ZrAc₂Cs₂Se₆ in C2/m, No. 12, Nb_Zr defect / r²SCAN+rVV10 with HSE06 band edges / FWHM at 300 K of the luminescence from hole capture by a centre of charge 0: 0.32 eV
ZnCdGe₂P₄ in I4̄, No. 82, V_P defect / r²SCAN with HSE06 band edges / emission FWHM at 300 K for electron capture in charge state 0: 0.27 eV
BaO3 in Aea2, (011) surface, ending in half a plane of O over 2 O, from the bulk band edges / r2SCAN meta-GGA / E_vac − E_VBM: 4.21 eV
(100)-oriented PtFe₄W surface in F4̄3m, No. 216, half a plane of Pt termination above 2 Fe / r2SCAN meta-GGA / outward relaxation of surface Pt atoms relative to the slab center: -0.36 angstrom